Al, (001) surface, 10.0 Å slab; PBEsol; surface energy 1.10 J/m² [observed: Al (fcc, Fm-3m): mean surface energy = 1.14 J/m²]
monoclinic TaMo3Se4S2Te2 (Cm); r2SCAN+D3(BJ); density of states within about 0.4 eV of the Fermi level 0.324 states/eV per atom; energy of mixing from TaMo3Se6Te2 and TaMo3S6Te2 in the Cm structure -0.005 meV/atom
monoclinic Cs2Hg3Se4 (C2/m); PBEsol; lattice constant a 13.75 Å; lattice constant b 14.47 Å; lattice constant c 6.525 Å
hexagonal Zr3PdPtNiAl3 (P-6); MS0; energy of formation -0.92 eV per atom
hexagonal MgPdGa (P-62m); vdW-DF-cx; calculated band gap 0.00 eV
HfMn2Ga5 (C2/m), Ta substituting for Hf, 1 in 4; PBEsol (remark: doubtful: it relaxed to a cell whose proportions differ from the given one's by over 8%); density of states within about 0.4 eV of the Fermi level 0.422 states/eV per atom; spin polarisation near the Fermi level -14.37 %; net spin moment of the cell 18.12 μB; largest spin moment on one atom 2.323 μB
rhombohedral Nb6Mo6Pb2SiGe (R3); MACE-MPA-0 (machine-learned potential); elastic Debye temperature 365.6 K
cubic ordered Pd3Al0.5In0.5 (Fm-3m); optB88-vdW; energy of formation -0.49 eV per atom
M-YTaO4 (C2/c), V substituting for Ta, 1 in 4; PET-OMAD-S (machine-learned potential); substitution energy 1.88 eV
NbMoN2 (P63/mmc), (11-20) surface, 7.2 Å film; MS-B86bl; work function 3.61 eV
MgZn3Sn2O8 (C2/m), neutral Zn vacancy (6-fold site), 28-atom cell, from the pure elements; mBEEF (remark: doubtful: it includes the strain energy of another functional's geometry); defect formation energy 5.85 eV
monoclinic Pb3Sn2S2Te3 (Cm); PBEsol; volume 29.2 Å³ per atom
hexagonal CrMnRh6 (P-6m2), neutral interstitial B atom (B_i), 24-atom supercell, referenced to the pure elements; PBEsol (remark: doubtful); defect formation energy 0.96 eV
monoclinic ordered PbS0.75Se0.25 (P2_1/m); BLYP (remark: doubtful: it includes the strain energy of another functional's geometry); energy of formation -0.59 eV per atom
hexagonal ordered Sn0.5Ge0.5 (P-6m2), neutral Sn vacancy defect (Vac_Sn) (site 2 of 3), germanium-rich, 36 atoms/cell; SevenNet-l3i5 (machine-learned potential) (remark: doubtful: a label or description may not fit the structure that was computed); defect formation energy 1.34 eV
MnIr2Ga4 (C2/m); PBEsol+DMFT; largest lasting moment of a d shell in the paramagnet 3.106 μB; largest instantaneous moment of a d shell 3.337 μB
Ba2YS3, (010) film, about 13 Å thick (on the ordered crystal's own axes); rev-vdW-DF2; density of states within about 0.2 eV of the Fermi level 0.413 states/eV per atom
rhombohedral TaV3Te8 (R-3m), nanosheet, 2-layer stack; TM; work function 4.75 eV
monoclinic CaCu8Zn4 (C2/m), In substituting for Zn (In_Zn), on 1 of 8 sublattice sites; r2SCAN; substitution energy 0.58 eV
orthorhombic VRu2Zn (Immm); AM05; density of states within about 0.4 eV of the Fermi level 0.831 states/eV per atom
tetragonal Mg2ScSn (P4/mmm), neutral Sn vacancy defect (Vac_Sn), 32-atom supercell, referenced to the pure elements; r2SCAN; defect formation energy 3.19 eV
Ta3NbGa2 (Amm2); r2SCAN; density 12.59 g/cm³; mean distance to the nearest neighbour 2.815 Å; lattice constant a 4.835 Å; lattice constant b 4.832 Å; lattice constant c 8.751 Å; mean distance from Nb to its 10 nearest neighbours 2.843 Å
rhombohedral FeRu2B3 (R32); HSE06; volume 9.3 Å³ per atom
tetragonal Y2NiAl4Si2 (I4/mmm), neutral Y vacancy defect (Vac_Y), 36-atom simulation cell; r2SCAN+rVV10; density of states within about 0.4 eV of the Fermi level 0.305 states/eV per atom